Calculated properties

- beta-Si3N4 in P63/m, vacancy of N next to interstitial H, charge -1, spin 1/2, on the N site with 3 Si at a mean 1.74 Å, about C1 symmetry, nucleus: Si with 4 N at 1.71 to 1.74 Å, 5.48 Å from the atom with the most spin: HSE06 (remark: this charge is never the stable one; the isotropic part lacks core polarization) Fermi-contact hyperfine coupling a for silicon-29 -36.0 MHz, A_dip(²⁹Si) (A∥ = A_iso + 2A_dip) -2.06 MHz